1. Sr5MnS6 (C2/m): r2SCAN+rVV10 shifted to the HSE06 gap direct-transition absorption onset at α = 1 × 10⁴ cm⁻¹ 3.77 eV, calculated absorption onset relative to the band gap 0.42 eV, direct-transition absorption onset at α = 10 × 10⁴ cm⁻¹ 4.26 eV, α_direct at λ = 589 nm 0.00 per μm, maximum theoretical PV efficiency for a 0.5-micrometer-thick absorber (direct absorption only) 0.5 %
2. C4H10N4O2 (C2/c, #15): r2SCAN+rVV10 shifted to the HSE06 gap direct-transition absorption onset at α = 1 × 10⁴ cm⁻¹ 4.69 eV, calculated absorption onset relative to the band gap 0.01 eV, direct-transition absorption onset at α = 10 × 10⁴ cm⁻¹ 5.54 eV, α_direct at λ = 589 nm 0.00 per μm, maximum theoretical PV efficiency for a 0.5-micrometer-thick absorber (direct absorption only) 0.0 %
3. C14H11N3O5 (P-1, #2): r2SCAN+rVV10 shifted to the HSE06 gap direct-transition absorption onset at α = 1 × 10⁴ cm⁻¹ 2.92 eV, calculated absorption onset relative to the band gap 0.07 eV, direct-transition absorption onset at α = 10 × 10⁴ cm⁻¹ 2.92 eV, α_direct at λ = 589 nm 0.00 per μm, maximum theoretical PV efficiency for a 0.5-micrometer-thick absorber (direct absorption only) 5.3 %
4. C10H6O2N2F6 (P-1, #2): r2SCAN+rVV10 shifted to the HSE06 gap direct-transition absorption onset at α = 1 × 10⁴ cm⁻¹ 4.18 eV, calculated absorption onset relative to the band gap 0.16 eV, direct-transition absorption onset at α = 10 × 10⁴ cm⁻¹ 4.21 eV, α_direct at λ = 589 nm 0.00 per μm, maximum theoretical PV efficiency for a 0.5-micrometer-thick absorber (direct absorption only) 0.0 %
5. ruthenium(VIII) oxide (C2/c, #15): r2SCAN+rVV10 shifted to the HSE06 gap direct-transition absorption onset at α = 1 × 10⁴ cm⁻¹ 3.63 eV, calculated absorption onset relative to the band gap 0.09 eV, direct-transition absorption onset at α = 10 × 10⁴ cm⁻¹ 3.71 eV, α_direct at λ = 589 nm 0.00 per μm, maximum theoretical PV efficiency for a 0.5-micrometer-thick absorber (direct absorption only) 0.8 %
6. C5H12Br3Cu2N (P-1, #2): r2SCAN+rVV10 shifted to the HSE06 gap direct-transition absorption onset at α = 1 × 10⁴ cm⁻¹ 3.80 eV, calculated absorption onset relative to the band gap 0.07 eV, direct-transition absorption onset at α = 10 × 10⁴ cm⁻¹ 5.35 eV, α_direct at λ = 589 nm 0.00 per μm, maximum theoretical PV efficiency for a 0.5-micrometer-thick absorber (direct absorption only) 0.3 %
7. Na3PO4·3H2O (R3, #146): r2SCAN shifted to the HSE06 gap direct-transition absorption onset at α = 1 × 10⁴ cm⁻¹ 7.75 eV, calculated absorption onset relative to the band gap 1.15 eV, direct-transition absorption onset at α = 10 × 10⁴ cm⁻¹ 8.20 eV, α_direct at λ = 589 nm 0.00 per μm, maximum theoretical PV efficiency for a 0.5-micrometer-thick absorber (direct absorption only) 0.0 %
8. Cs3(B12H12)Cl (R-3m): r2SCAN shifted to the HSE06 gap direct-transition absorption onset at α = 1 × 10⁴ cm⁻¹ 6.47 eV, calculated absorption onset relative to the band gap 0.10 eV, direct-transition absorption onset at α = 10 × 10⁴ cm⁻¹ 7.26 eV, α_direct at λ = 589 nm 0.00 per μm, maximum theoretical PV efficiency for a 0.5-micrometer-thick absorber (direct absorption only) 0.0 %
9. orthorhombic zinc metasilicate pyroxene: r2SCAN shifted to the HSE06 gap direct-transition absorption onset at α = 1 × 10⁴ cm⁻¹ 6.14 eV, calculated absorption onset relative to the band gap 0.61 eV, direct-transition absorption onset at α = 10 × 10⁴ cm⁻¹ 7.18 eV, α_direct at λ = 589 nm 0.00 per μm, maximum theoretical PV efficiency for a 0.5-micrometer-thick absorber (direct absorption only) 0.0 %
10. Ca3Al3N5 (P-1): r2SCAN shifted to the HSE06 gap direct-transition absorption onset at α = 1 × 10⁴ cm⁻¹ 4.13 eV, calculated absorption onset relative to the band gap 0.33 eV, direct-transition absorption onset at α = 10 × 10⁴ cm⁻¹ 4.60 eV, α_direct at λ = 589 nm 0.00 per μm, maximum theoretical PV efficiency for a 0.5-micrometer-thick absorber (direct absorption only) 0.0 %
11. Mg6NiCoO8 (P4/mmm, #123): r2SCAN+U shifted to the HSE06 gap direct-transition absorption onset at α = 1 × 10⁴ cm⁻¹ 4.88 eV, calculated absorption onset relative to the band gap 0.38 eV, direct-transition absorption onset at α = 10 × 10⁴ cm⁻¹ 5.25 eV, α_direct at λ = 589 nm 0.00 per μm, maximum theoretical PV efficiency for a 0.5-micrometer-thick absorber (direct absorption only) 0.0 %
12. (C4H10O2N)Cl·H2O (P1, #1): r2SCAN+rVV10 shifted to the HSE06 gap direct-transition absorption onset at α = 1 × 10⁴ cm⁻¹ 6.66 eV, calculated absorption onset relative to the band gap 0.05 eV, direct-transition absorption onset at α = 10 × 10⁴ cm⁻¹ 7.81 eV, α_direct at λ = 589 nm 0.00 per μm, maximum theoretical PV efficiency for a 0.5-micrometer-thick absorber (direct absorption only) 0.0 %
13. Li2CrV(PO4)2(OH)2 (P-1, #2): r2SCAN+U shifted to the HSE06 gap direct-transition absorption onset at α = 1 × 10⁴ cm⁻¹ 3.49 eV, calculated absorption onset relative to the band gap 0.14 eV, direct-transition absorption onset at α = 10 × 10⁴ cm⁻¹ 4.77 eV, α_direct at λ = 589 nm 0.00 per μm, maximum theoretical PV efficiency for a 0.5-micrometer-thick absorber (direct absorption only) 0.8 %
14. C14H13N3 (P-1): r2SCAN+rVV10 shifted to the HSE06 gap direct-transition absorption onset at α = 1 × 10⁴ cm⁻¹ 3.26 eV, calculated absorption onset relative to the band gap 0.00 eV, direct-transition absorption onset at α = 10 × 10⁴ cm⁻¹ 3.30 eV, α_direct at λ = 589 nm 0.00 per μm, maximum theoretical PV efficiency for a 0.5-micrometer-thick absorber (direct absorption only) 2.5 %
15. CaHf2WO8 (Cmmm, #65): r2SCAN shifted to the HSE06 gap direct-transition absorption onset at α = 1 × 10⁴ cm⁻¹ 4.34 eV, calculated absorption onset relative to the band gap 0.43 eV, direct-transition absorption onset at α = 10 × 10⁴ cm⁻¹ 4.70 eV, α_direct at λ = 589 nm 0.00 per μm, maximum theoretical PV efficiency for a 0.5-micrometer-thick absorber (direct absorption only) 0.0 %
16. AuAlSe2 (I-42m, #121): r2SCAN+rVV10 shifted to the HSE06 gap direct-transition absorption onset at α = 1 × 10⁴ cm⁻¹ 2.83 eV, calculated absorption onset relative to the band gap 0.02 eV, direct-transition absorption onset at α = 10 × 10⁴ cm⁻¹ 3.31 eV, α_direct at λ = 589 nm 0.00 per μm, maximum theoretical PV efficiency for a 0.5-micrometer-thick absorber (direct absorption only) 6.6 %
17. C4H10CuN12 (P2_1/c, #14): r2SCAN+rVV10 shifted to the HSE06 gap direct-transition absorption onset at α = 1 × 10⁴ cm⁻¹ 3.58 eV, calculated absorption onset relative to the band gap 0.09 eV, direct-transition absorption onset at α = 10 × 10⁴ cm⁻¹ 5.21 eV, α_direct at λ = 589 nm 0.00 per μm, maximum theoretical PV efficiency for a 0.5-micrometer-thick absorber (direct absorption only) 0.8 %
18. ZnBeGe2N4 (I-4, #82): r2SCAN shifted to the HSE06 gap direct-transition absorption onset at α = 1 × 10⁴ cm⁻¹ 3.85 eV, calculated absorption onset relative to the band gap 0.03 eV, direct-transition absorption onset at α = 10 × 10⁴ cm⁻¹ 4.78 eV, α_direct at λ = 589 nm 0.00 per μm, maximum theoretical PV efficiency for a 0.5-micrometer-thick absorber (direct absorption only) 0.2 %
19. RbKBe2Cl6 (C2/c, #15): r2SCAN+rVV10 shifted to the HSE06 gap direct-transition absorption onset at α = 1 × 10⁴ cm⁻¹ 7.20 eV, calculated absorption onset relative to the band gap 0.40 eV, direct-transition absorption onset at α = 10 × 10⁴ cm⁻¹ 7.76 eV, α_direct at λ = 589 nm 0.00 per μm, maximum theoretical PV efficiency for a 0.5-micrometer-thick absorber (direct absorption only) 0.0 %
20. K4Tb3HoS8 (R-3m, #166): r2SCAN+rVV10 shifted to the HSE06 gap (remark: 4f levels left out) direct-transition absorption onset at α = 1 × 10⁴ cm⁻¹ 3.85 eV, calculated absorption onset relative to the band gap 0.66 eV, direct-transition absorption onset at α = 10 × 10⁴ cm⁻¹ 3.94 eV, α_direct at λ = 589 nm 0.00 per μm, maximum theoretical PV efficiency for a 0.5-micrometer-thick absorber (direct absorption only) 0.2 %
21. BiTeO4 (Cc, #9): r2SCAN shifted to the HSE06 gap direct-transition absorption onset at α = 1 × 10⁴ cm⁻¹ 4.01 eV, calculated absorption onset relative to the band gap 0.19 eV, direct-transition absorption onset at α = 10 × 10⁴ cm⁻¹ 4.27 eV, α_direct at λ = 589 nm 0.00 per μm, maximum theoretical PV efficiency for a 0.5-micrometer-thick absorber (direct absorption only) 0.0 %
22. LaHSe (P6_3/mmc, #194): r2SCAN shifted to the HSE06 gap direct-transition absorption onset at α = 1 × 10⁴ cm⁻¹ 3.40 eV, calculated absorption onset relative to the band gap 0.48 eV, direct-transition absorption onset at α = 10 × 10⁴ cm⁻¹ 3.73 eV, α_direct at λ = 589 nm 0.00 per μm, maximum theoretical PV efficiency for a 0.5-micrometer-thick absorber (direct absorption only) 1.7 %
23. CsH2I (Pmmn): r2SCAN shifted to the HSE06 gap + spin-orbit coupling direct-transition absorption onset at α = 1 × 10⁴ cm⁻¹ 5.17 eV, calculated absorption onset relative to the band gap 0.04 eV, direct-transition absorption onset at α = 10 × 10⁴ cm⁻¹ 5.65 eV, α_direct at λ = 589 nm 0.00 per μm, maximum theoretical PV efficiency for a 0.5-micrometer-thick absorber (direct absorption only) 0.0 %
24. barium orthogermanate (Pna2_1, #33): r2SCAN shifted to the HSE06 gap direct-transition absorption onset at α = 1 × 10⁴ cm⁻¹ 5.98 eV, calculated absorption onset relative to the band gap 0.14 eV, direct-transition absorption onset at α = 10 × 10⁴ cm⁻¹ 6.72 eV, α_direct at λ = 589 nm 0.00 per μm, maximum theoretical PV efficiency for a 0.5-micrometer-thick absorber (direct absorption only) 0.0 %